First-principles data

When the (110) intermetallic Y₈FeGa₂ surface (No. 12) (9.5 Å film) is calculated with MS0, the WF is 3.10 eV.
When a neutral La antisite on the Mg site in MgLa₂YO (magnesium lanthanum yttrium oxide) (No. 123) (40-atom cell) is calculated with r2SCAN+SOC, the average DOS within approximately ±0.4 eV of the Fermi level is 0.816 states/eV per atom.